Computed values

rutile-phase TiO2 containing 2 Y in place of Ti and 1 vacant O site per 12 formula units, lowest-energy configuration found, relaxed to zero stress, space group P1, parent rutile axes with a ≤ b by DFT-LDA (remark: not checked against measurements; the rutile cell can't hold a distortion that may lower it; functionals disagree on whether it's polar; the soft mode is very sensitive to the pseudopotentials; the cell is polar, so this may be a frozen ferroelectric's response; undoped rutile TiO2 comes out much too soft; includes local shifts around the defects) -> ionic polarisation (point-charge model, formal valences) 9.7 μC cm⁻²